DFT results

H–Ne pair (neutral atoms, isolated), lowest state found, referenced to the free atoms by scalar-relativistic Hartree-Fock (remark: not checked against measurements) → interatomic potential energy U(r) at r = 0.6 Å 13.94 eV, interatomic potential energy U(r) at r = 0.7 Å 8.885 eV, interatomic potential energy U(r) at r = 0.8 Å 6.416 eV, interatomic potential energy U(r) at r = 0.9 Å 4.974 eV, interatomic potential energy U(r) at r = 1 Å 3.904 eV, interatomic potential energy U(r) at r = 1.1 Å 3.025 eV
Bi3SbTe6 in R-3m, Al_i center, ordered phase of the alloy by r2SCAN+rVV10 with HSE06 band edges (remark: a lower state may be missing; spin-orbit coupling matters here, and is left out; this method missed its lab check) → (3+/+) charge transition level above the VBM 0.38 eV, (3+/+) charge transition level below the CBM 0.32 eV
O replacing C in the Ti3AlC(001) / a-HfO2 / Ti3AlC(001) stack, 2.0 angstrom beneath interface no. 1 within the electrode, bonding partners 6 Ti, 7.2×10¹³ per square centimetre by r²SCAN (remark: one site in one model; not checked against measurements) → formation energy at the electrode's Fermi level (against O2 molecules and graphite) -3.34 eV
Ru4Si3 in Pnma by r2SCAN+rVV10//rev-vdW-DF2 → enthalpy of formation at 298 K (harmonic approximation) -0.564 eV/atom
MgO(100) (clean surface), surface O atom (bonded to 5 Mg, and to Si of the adsorbate; 0.1 Å above the adsorbate-free surface's top heavy atom) beside reacted trisilylamine (rearranged), θ = 0.71 nm⁻² by HSE06 ΔSCF on r2SCAN+rVV10 geometries (remark: its lab check passed, but had no case like this; other products may be lower) → binding energy Eb of the oxygen 1s level with respect to the vacuum level of the surface without adsorbates (calibrated to one measured line) 534.05 eV, oxygen 1s core-electron binding energy shift (ΔCEBE) from the same level in the substrate 0.35 eV
gas-phase dissociation GaH3(thf) → GaH2(thf) + H, thf: tetrahydrofuran by B2GP-PLYP-D3(BJ)//ωB97X-D3(BJ) (remark: not checked against measurements) → energy required to break the bond at T = 0 K 3.49 eV
interstitial H in amorphous InGaZnO4 of low density (5.24 g/cm³), mean over O sites bonded to 3 In by r²SCAN (remark: a learned potential made the glass; not checked against measurements) → ΔE vs the average O site for the +1 charge state -0.24 eV
wurtzite BeO in P6_3mc, Ga_Be center, charge state +1 by HSE06 (partly with r2SCAN force constants) + T-matrix (remark: not checked against measurements; the defect's scattering is probably a little low; a weak resonance can come from the cell's size) → ν_res for phonon scattering 5.2 THz